First-principles data

HSE06@PBE predicts that tetragonal Ba2PbWO6 (I4/m) has a calculated energy gap of 3.25 eV.

DFT-r2SCAN predicts that monoclinic In3GaTe4 (Cm) has a calculated energy gap of 0.31 eV.

mBJ gives tetragonal KLi2AuO2 (I4mm) (+1.5% uniaxial strain along [110], other dimensions held) a calculated energy gap of 3.96 eV.

DFT-PBEsol predicts that In4TeSe2S (Fmm2) (-1% biaxial strain in the (001) plane) has a calculated energy gap of 0.00 eV.

DFT-PBE gives trigonal Zn2SSe (P3m1) (P3m1 order with 38% unlike pairs) a calculated energy gap of 1.52 eV.

HSE06@PBE gives trigonal AgSbSeTe (P3m1) (+1% biaxial strain in the (0001) plane) (remark: doubtful: the step to a band edge, which was taken from another method's bands, may not hold here) a calculated energy gap of 0.53 eV.

DFT-PBEsol predicts that CsLuScCAs (P42mc) has a calculated energy gap of 0.48 eV.

DFT-PBE gives hexagonal LaOs3Pb2 (P6/mmm) a calculated energy gap of 0.00 eV.